Calculated properties

With r2SCAN+D3(BJ)-ATM, we obtain for a bromine-on-oxygen substitution (BrO) (6-fold site) in orthorhombic KNbO<sub>3</sub> (sublattice concentration 1/18) a calculated width of the largest electronic gap close to E<sub>F</sub> of 2.086 eV and a calculated E<sub>LUMO</sub> − E<sub>HOMO</sub> of 0.000 eV.